Q: What does r²SCAN + Kubo-Greenwood on PBEsol geometries give for randomly placed Ta atoms on Si sites in TaSi2 (space group P6222) (5.8 per 100 lattice sites, or 9% of the Si sites, atoms at rest, averaged over directions) (remark: not checked against measurements)?
A: The residual resistivity is 175 μΩ cm and the residual resistivity per defect concentration is 30 μΩ cm per % of sites.

Task: estimate the LDA + Kubo-Greenwood on PBEsol geometries result for randomly located silicon vacancy defects (V_Si) in nickel silicide NiSi (space group Pnma) (6.2 per 100 lattice sites, or 12% of the Si sites, atoms at rest, averaged over directions) (remark: not checked against measurements; many defects may have changed form on relaxing; a cell changed shape, which a film might not allow).
Answer: residual resistivity 86.3 μΩ cm and residual resistivity per defect concentration 14 μΩ cm per % of sites

Q: What does PBEsol + Kubo-Greenwood give for aluminum atoms randomly occupying copper lattice sites in Cu-Al compound CuAl2 (space group I4/mcm) (11.9 per 100 lattice sites, or 36% of the Cu sites, atoms at rest, averaged over directions) (remark: not checked against measurements; the extrapolation to zero broadening is over 20% unsure)?
A: The residual resistivity is 9.8 μΩ cm and the residual resistivity per defect concentration is 0.82 μΩ cm per % of sites.

Task: estimate the r²SCAN + Kubo-Greenwood on PBEsol geometries result for phosphorus atoms randomly occupying tungsten lattice sites in W (space group Im-3m) (12.0 per 100 lattice sites, atoms at rest, averaged over directions) (remark: not checked against measurements; spin-orbit coupling, which is left out, would probably raise it).
Answer: residual resistivity 108 μΩ cm and residual resistivity per defect concentration 9.0 μΩ cm per % of sites